beta-ZrF<sub>4</sub> (100), ligand transfer F* + Al(CH3)2(OCH3) → OCH3* + AlF(CH3)2, which hands OCH3 to a top Zr atom (originally bonded to 6 F), simulation cell with a 1.54 nm² cross-section parallel to the surface by HSE06-D3(BJ)//r2SCAN+rVV10 (remark: r2SCAN+rVV10 missed its lab check on barriers; a higher saddle may lie on the way; a lower path may exist) => activation barrier (from the adsorbed state) 0.43 eV, transition-state energy (relative to the separated reactants) -1.93 eV, reverse barrier (from the adsorbed products) 0.51 eV
amorphous GeSe, reaction Ge-Ge + H2O → Ge-OH + H-Ge of one molecule with one Ge-Ge bond, at one 2.56 Å bond picked as typical, with the attacked Ge bonded to 1 Se and 2 Ge, and the leaving Ge to 1 Se and 3 Ge at angles of 98°, 128° and 132° to the bond by r2SCAN+rVV10 (remark: barely checked against measurements; a learned potential made the glass; other bonds change too; probably about 0.2 eV too low, to judge by coupled cluster on molecules; includes the molecule's move from another atom, where it may react more easily; the attacked bond doesn't fully break) => activation barrier (from the molecule's lowest state beside the bond) 1.71 eV
amorphous La<sub>2</sub>Si<sub>2</sub>O<sub>7</sub> network, reaction La-O + NH3 → La-NH2 + H-O of one molecule with one La-O bond, at the bond with the most stable TS found by rev-vdW-DF2 on r2SCAN+rVV10 geometries (remark: barely checked against measurements; a learned potential made the glass; probably about 0.2 eV too low, to judge by coupled cluster on molecules; the search is unsure in glasses with a metal; the attacked bond doesn't fully break) => activation barrier (from the molecule's lowest state beside the bond) 1.04 eV
Ge(100)-2×1 with both atoms of every dimer capped by a single H, reaction Ge-H* + SiH(NMe2)3 → Ge-NMe2* + SiH2(NMe2)2 (ligand's swap with surface hydrogen), cell cross-section 1.28 nm² parallel to the surface by r2SCAN+rVV10 (remark: not checked against measurements; a lower path may exist) => activation barrier (from the adsorbed state) 1.36 eV, transition-state energy (relative to the separated reactants) 0.80 eV, reverse barrier (from the adsorbed products) 0.67 eV, overall barrier (largest rise from any state to a later one, desorption included) 1.36 eV
uncovered Ta(110) surface, reaction Me* → CH2* + H* (ligand's decomposition on a metal; following CH4 → Me* + H), cell cross-section 1.23 nm² parallel to the surface by r2SCAN+rVV10 => activation barrier 0.30 eV, reverse barrier 1.08 eV
hydrogen-terminated 4H-SiC(0001) with one Si-H bond per top-layer Si atom, etch step (*C)3Si• + CH3Cl(g) → (*C)3SiCl + CH3(g) (the dangling bond taking Cl from CH3Cl), computational cell spanning 0.98 nm² in the surface plane by RPBE//r2SCAN+rVV10 (remark: r2SCAN+rVV10 missed its lab check on barriers; on the hexagonally stacked one of this polytype's two terraces; semilocal DFT tends to lower or remove radicals' barriers) => activation barrier (from the adsorbed state) 0.23 eV, transition-state energy (relative to the separated reactants) 0.31 eV, reverse barrier (from an intermediate) 0.94 eV, overall barrier (largest rise from any state to a later one, desorption included) 0.31 eV
amorphous SiO<sub>2</sub> at a free-OH density of 1.4 nm⁻², ligand transfer O* + BF3 → O-BF2* + F*, which hands F to a top Si atom (originally bonded to 4 O), simulation cell with a 1.45 nm² cross-section parallel to the surface by ωB97M-V//r2SCAN+rVV10 with a CCSD(T) cluster correction (remark: not checked against measurements; one patch of a glass that a learned potential made; the site is in a strained three-membered ring; the surface is metastable, as it has a lower form) => activation barrier (from the adsorbed state) 0.37 eV, transition-state energy (relative to the separated reactants) -0.10 eV, reverse barrier 1.80 eV, overall barrier (largest rise from any state to a later one) 0.37 eV
amorphous GeS<sub>2</sub> network, reaction S-S + NH3 → S-NH2 + H-S of one molecule with one S-S bond, at one 2.05 Å bond picked for a low transition state and for a low product, with the attacked S bonded to 1 S and 1 Ge, and the leaving S to 1 S and 1 Ge at an angle of 104° to the bond by PBE0-D3(BJ) on r2SCAN+rVV10 geometries (remark: barely checked against measurements; a learned potential made the glass; other bonds change too; probably about 0.2 eV too low, to judge by coupled cluster on molecules; includes the molecule's move from another atom, where it may react more easily) => activation barrier (from the molecule's lowest state beside the bond) 2.09 eV
hydroxylated α-Al2O3(0001), with 15.3 bridging OH per nm², reaction O-H* + TiCp(NMe2)3 → O-Ti(C5H5)(NMe2)2* + HNMe2 (first ligand exchange), 1.37 nm² cell by r2SCAN+rVV10 (remark: this method missed its lab check on barriers; a lower path may exist) => activation barrier (from the adsorbed state) 1.53 eV, transition-state energy (relative to the separated reactants) 0.49 eV, reverse barrier (from the adsorbed products) 0.08 eV
rutile SnO<sub>2</sub>(110), hydroxylated with 4.7 terminal OH/nm² and 4.7 bridging OH/nm², reaction O-Sn(NMe2)3* + O3 → O-Sn(NMe2)2(NMeCH2-OOOH)* (oxidant's insertion; following O-H* + Sn(NMe2)4 → O-Sn(NMe2)3* + HNMe2; the grafted Sn is bonded to one O and one OH of the surface), cell cross-section 1.29 nm² parallel to the surface by HSE06-D3(BJ)//r2SCAN+rVV10 (remark: not checked against measurements; its electronic state is in doubt; one determinant describes ozone poorly; sensitive to the slab's thickness; the starting surface has a lower form) => activation barrier (from an intermediate) 0.35 eV, transition-state energy (relative to the separated reactants) -0.45 eV, reverse barrier 2.28 eV
otherwise adsorbate-free InSb(110) surface, reaction H* + H* → H2(g) (recombinative desorption) at two top atoms that face each other across a trough (In-H and Sb-H), cell cross-section 1.80 nm² parallel to the surface by RPBE//r2SCAN+rVV10 (remark: r2SCAN+rVV10 missed its lab check on barriers) => activation barrier 0.50 eV, reverse barrier (from the adsorbed products) 1.31 eV
bare Pt(111), reaction Me* + H* → CH4 (ligand's removal by adsorbed hydrogen; following CH4 → Me* + H*), 1.07 nm² cell by r2SCAN+rVV10 (remark: not checked against measurements; its electronic state is in doubt) => activation barrier 0.85 eV, reverse barrier (from the adsorbed products) 0.62 eV
otherwise H-passivated Si(001)-(2 × 1) surface, reaction B(C2H5)2* → BH(C2H5)* + C2H4(g) (β-hydride elimination; the group's β H atom goes to the B atom that bore the alkyl) at the two atoms of one dimer (Si-B(C2H5)2 and Si-H), calculated in a cell of 2.36 square nanometers by RPBE//r2SCAN+rVV10 (remark: not checked against measurements; a lower path may exist; no saddle was found) => activation barrier 1.12 eV
Ru(10-10) with 9.8 F/nm² on the terrace, etch step *RuO2 + *F → RuO2F(g) (the Ru is an adatom, and takes F from the terrace), simulation cell with a 0.92 nm² cross-section parallel to the surface by rev-vdW-DF2//r2SCAN+rVV10 (remark: not checked against measurements; its electronic state is in doubt; r2SCAN+rVV10's magnetism here may be an artefact) => activation barrier 0.07 eV, reverse barrier (from the adsorbed products) 0.05 eV
β-Si<sub>3</sub>N<sub>4</sub>(0001) terminated with 6.0 NH<sub>2</sub> and 6.0 NH groups per nm², reaction N-H* + Co(iPr-amd)2 → N-Co(iPr-amd)* + HiPr-amd (first ligand exchange; iPr-amd = N,N'-diisopropylacetamidinato), cell cross-section 1.50 nm² parallel to the surface by RPBE//r2SCAN+rVV10 (remark: r2SCAN+rVV10 missed its lab check on barriers; a higher saddle may lie on the way) => activation barrier (from the adsorbed state) 2.12 eV, reverse barrier (from the adsorbed products) 0.26 eV, overall barrier (largest rise from any state to a later one, desorption included) 2.69 eV
hydroxylated monoclinic HfO2(-111), with 2.3 terminal OH, 2.3 bridging OH and 2.3 H2O per nm², reaction O-H* + Hf(NEtMe)4 → O-Hf(NEtMe)3* + HNEtMe (first ligand exchange), 1.31 nm² cell by rev-vdW-DF2//r2SCAN+rVV10 (remark: r2SCAN+rVV10 missed its lab check on barriers; other bonds change too) => activation barrier (from the adsorbed state) 0.09 eV
H-covered InP(001)-2×2, reaction SiH4(g) + H* → SiH3* + H2(g) (exchange with a surface group; the molecule's H atom bonds to the surface group's H atom, and the rest of the molecule stays on the surface) at a surface P atom, one H on each dimer, 1.39 nm² cell by r2SCAN+rVV10 (remark: not checked against measurements) => activation barrier (from the adsorbed state) 1.39 eV, transition-state energy (relative to the separated reactants) 1.10 eV, reverse barrier (from the adsorbed products) 1.26 eV, overall barrier (largest rise from any state to a later one, desorption included) 1.39 eV
bare zinc-blende ZnS(110), etch step SOCl2(g) → Cl (on 1 Zn) + SOCl (on 1 S) (SOCl2 breaking its S-Cl bond), 1.22 nm² cell by rev-vdW-DF2//r2SCAN+rVV10 (remark: not checked against measurements; the saddle may be that of another motion) => activation barrier (from the adsorbed state) 0.21 eV, transition-state energy (relative to the separated reactants) -0.39 eV, reverse barrier 0.03 eV, overall barrier (largest rise from any state to a later one) 0.21 eV
hydroxylated h-La<sub>2</sub>O<sub>3</sub>(0001) with 10.0 OH/nm², reaction O-H* + AlEt3 → O-AlEt2* + C2H6 (first ligand exchange), cell cross-section 1.20 nm² parallel to the surface by ωB97M-V//r2SCAN+rVV10 (remark: r2SCAN+rVV10 missed its lab check on barriers) => activation barrier (from the adsorbed state) 0.65 eV, transition-state energy (relative to the separated reactants) -1.81 eV, reverse barrier (from the adsorbed products) 1.96 eV
bare Cu2O(111), reaction InMe3 → InMe2* + Me* (dissociative adsorption), calculated in a cell of 1.24 square nanometers by rev-vdW-DF2//r2SCAN+rVV10 (remark: r2SCAN+rVV10 missed its lab check on barriers; a lower path may exist; a more strongly bound state lies off this path; the gas binds more strongly elsewhere, from where a barrier would be higher; the reference surface relaxed to a lower form; the surface rearranged as it relaxed) => activation barrier (from the adsorbed state) 0.35 eV
bare (110) surface of rutile GeO<sub>2</sub>, etch step *OH + *OH → *O + H2O(g) (H2O forming from OH and a neighbouring OH; once the site has reacted with 2 HF), computational cell spanning 1.07 nm² in the surface plane by RPBE//r2SCAN+rVV10 (remark: not checked against measurements; sensitive to the slab's thickness; the initial surface may have a lower form) => activation barrier 1.91 eV, reverse barrier (from the adsorbed products) 0.78 eV
amorphous Y<sub>2</sub>O<sub>3</sub> network, reaction Y-O + H2 → Y-H + H-O of one molecule with one Y-O bond, one bond selected for low E<sub>TS</sub>, r = 2.29 Å, CN(attacked Y) = 6 O, CN(leaving O) = 3 Y, θ(Y–O–Y) = 104° and 151° relative to the bond by r2SCAN+rVV10 (remark: barely checked against measurements; a learned potential made the glass; probably about 0.2 eV too low, to judge by coupled cluster on molecules; the search is unsure in glasses with a metal; includes the molecule's move from another atom, where it may react more easily; next to no barrier is left with zero-point energy; the attacked bond doesn't fully break) => activation barrier (from the molecule's lowest state beside the bond) 0.03 eV
amorphous ZnSnO3, reaction Sn-O + NH3 → Sn-NH2 + H-O of one molecule with one Sn-O bond, at one 2.06 Å bond picked as typical, with the attacked Sn bonded to 6 O, and the leaving O to 2 Zn and 2 Sn at angles of 91°, 98° and 104° to the bond by r2SCAN on r2SCAN+rVV10 geometries (remark: barely checked against measurements; a learned potential made the glass; other bonds change too; probably about 0.2 eV too low, to judge by coupled cluster on molecules; the search is unsure in glasses with a metal; includes the molecule's move from another atom, where it may react more easily; the attacked bond doesn't fully break) => activation barrier (from the molecule's lowest state beside the bond) 0.73 eV
AlOF in amorphous form, ligand transfer F* + B(CH3)3 → CH3* + BF(CH3)2, which hands CH3 to a top Al atom (originally bonded to 4 F and 2 O), simulation cell with a 1.39 nm² cross-section parallel to the surface by HSE06-D3(BJ)//r2SCAN+rVV10 (remark: r2SCAN+rVV10 missed its lab check on barriers; one site of one small amorphous model; the starting site has a lower form) => activation barrier (from the adsorbed state) 1.49 eV, transition-state energy (relative to the separated reactants) 1.04 eV, reverse barrier (from the adsorbed products) 0.10 eV